gas-phase DEA pathway from Nb(NH2)3 to the fragment anion NH2⁻ and its neutral counterpart Nb(NH2)2 by ωB97M-V//ωB97X-D3(BJ) (remark: not checked against measurements) => thermodynamic threshold energy at 0 K 3.24 eV
amorphous In-Ga-Zn oxide (In:Ga:Zn = 1:3:6), O atom (bonded to 1 Ga and 3 Zn at 1.86 to 2.47 Å), defect-free, quenched sample 4 by r2SCAN (remark: such values missed their lab check; a learned potential made the glass) => ¹⁷O QCC (C_Q) 2.88 MHz, asymmetry η_Q of the quadrupole coupling tensor 0.85